ZnMg5 (R32, No. 155), Mg_Zn[0] center, 48 atoms/cell by DFT-PBEsol (remark: doubtful) => density of electronic states g(E) within roughly 0.4 eV on either side of the Fermi level 0.340 states/eV per atom
VMo3Ge5Si3 (Pm) by DFT-r2SCAN => density of electronic states g(E) within roughly 0.4 eV on either side of the Fermi level 0.257 states/eV per atom
V6Ge2P (P31m) by DFT-HSE06 => density of electronic states g(E) within roughly 0.4 eV on either side of the Fermi level 0.655 states/eV per atom
FeZr2Si2 (C2/m, No. 12), (010) surface plane, 5.8 Å thick layer by DFT-PBEsol => density of electronic states g(E) within roughly 0.2 eV on either side of the Fermi level 0.955 states/eV per atom, spin polarization near the Fermi level -9.77 %, maximum local spin moment 1.623 μ_B
Ga6PAs5 (R3), neutral Ga vacancy (site 3 of 4), 24-atom cell, from the pure elements by DFT-PBEsol (remark: doubtful) => energy of formation 3.3 eV
Zr2N2O (I4/mmm, No. 139) by DFT-HSE06 => mean atomic volume 18 Å3/atom
RhBaB (P4/nmm, No. 129), (101) surface plane, 10.8 Å thick layer by DFT (LDA) (remark: doubtful: it includes the strain energy of another functional's geometry) => E_surf 1.0 J/m^2
RhAgF4 (Cmmm, No. 65), Pd_Rh center, with 25% palladium by DD-r2SCANH => calculated HOMO-LUMO gap 1.103 eV, net magnetic moment of the simulation cell (spin only) 1 μ_B, maximum local spin moment 0.914 μ_B
BiScTe3, Sc_Bi[0] center in a sheet, 35 atoms/cell by r2SCAN+D3(BJ)-ATM (remark: doubtful) => IP 6.2 eV
RhIr3Si4 (Pm, No. 6), Vac_Si[0] center (site 3 of 4), relative to the pure elements, supercell of 32 atoms by DFT-r2SCAN => energy of formation 3.4 eV
Co5Fe2Ge (Pbam, No. 55), Al_Ge center, 1/4 substitution by SevenNet-0 (machine-learned potential) => substitution energy -0.6 eV
Ti2NbMo5 (I4/mmm), neutral Mo-on-Nb antisite, 32-atom cell by DFT-PBEsol => density of electronic states g(E) within roughly 0.4 eV on either side of the Fermi level 0.940 states/eV per atom
InPd3 (Pm-3m, No. 221), Lu_In center, 1/8 substitution by DFT-PBEsol => substitution energy -1.8 eV
Be3CuSe2Te2 (C2) by PET-MAD-S 1.6 (machine-learned potential) => Hill shear modulus 30.59 GPa, VRH Young's modulus 78.57 GPa, highest Gamma-point phonon wavenumber of the calculated cell 511.3 cm^-1, ΔH_mix relative to Be2SeTe (I-42d) and Cu2SeTe (I-42d) 33.69 meV/atom, Voigt-Reuss-Hill Poisson ratio ν_VRH 0.284, polycrystalline longitudinal sound velocity 4.459 km/s
β-MoMgO4 (C2/m, No. 12), Au_Mg center (site 2 of 2), 1/4 substitution by DFT-HSE06 => a 10.42 Å, lattice parameter b 9.187 Å, lattice constant c 7.295 Å, ⟨d_NN⟩ (dopant site, 6-fold coordination) 2.244 Å, relative change in mean atomic volume 4.005 %
Pd2Cr2C (R-3m, No. 166), (10-11) surface plane, 9.6 Å thick layer by r2SCAN+rVV10 (remark: doubtful: the run may have ended in a false, metastable or unconverged electronic or spin state) => density of electronic states g(E) within roughly 0.2 eV on either side of the Fermi level 0.875 states/eV per atom, spin polarization near the Fermi level 48.01 %, maximum local spin moment 2.661 μ_B
Ga3PtSr (Cmcm, No. 63), (100) surface plane, 9.4 Å thick layer by DFT-r2SCAN => calculated electronic band gap 0.0 eV
Ti5GeSb2 (C2/c), In substituting for Ge, 1 in 4 by DFT-HSE06 => substitution energy 1.8 eV
Al3AgNi (R3m, No. 160), (11-20) surface plane, 8.5 Å thick layer by DFT-HSE06 => calculated electronic band gap 0.0 eV
WTaS3Se (P1, No. 1), Bi_Se center (next to 2 Ta and 1 W), 1/4 substitution by rVV10 => density of electronic states g(E) within roughly 0.4 eV on either side of the Fermi level 0.413 states/eV per atom
Zn5Ir6Ge (Cmmm, No. 65) by r2SCAN+SOC => density of electronic states g(E) within roughly 0.4 eV on either side of the Fermi level 0.461 states/eV per atom
Si8C7Ge (F-43m), neutral C interstitial, 64-atom cell, from the pure elements by mBEEF (remark: doubtful: it includes the strain energy of another functional's geometry) => energy of formation 3.9 eV
V2NiO6 (Amm2, No. 38), (010) surface plane, 8.0 Å thick layer by DFT-r2SCAN => CBM depth below vacuum 6.8 eV
VTaN (P3m1, No. 156), N_i[0] center, 27 atoms/cell by DFT (LDA) => density of electronic states g(E) within roughly 0.4 eV on either side of the Fermi level 0.579 states/eV per atom
Co4IrFe (Pmmm, No. 47), (110) surface plane, 8.2 Å thick layer by HSEsol (remark: not the ground state; doubtful) => vacuum work function 5.0 eV
Pd3V (Pm-3m, No. 221), Fe_V center, 1/8 substitution by DFT-r2SCAN => density of electronic states g(E) within roughly 0.4 eV on either side of the Fermi level 0.893 states/eV per atom, spin polarization near the Fermi level 50.16 %, maximum local spin moment 3.555 μ_B
Pd2Ta (Immm, No. 71), In_Ta center, 1/9 substitution by DFT-PBEsol => density of electronic states g(E) within roughly 0.4 eV on either side of the Fermi level 0.586 states/eV per atom
BiRhS2 (R-3m, No. 166) by PBEsol+DMFT => highest long-lived on-site d-electron moment in the paramagnetic (PM) phase 0.000 μ_B, max. d-shell μ_inst 1.169 μ_B
GaBa2AsP (Pmmn, No. 59), (100) surface plane, 6.4 Å thick layer by WC (remark: doubtful: it includes the strain energy of another functional's geometry) => E_surf 0.6 J/m^2
Bi2NiF8, Hf_Bi center in a sheet, 1/6 substitution by LDA+U (remark: not the ground state) => vacuum work function 4.6 eV
Sn4Al2Sr3 (C2/m, No. 12), (010) surface plane, 4.5 Å thick layer by v2-sregTM => IP 3.6 eV
GaCo4Sc5 (P4/mmm, No. 123) by DFT-HSE06 (remark: doubtful: it includes the strain energy of another functional's geometry) => formation energy per atom -0.5 eV/atom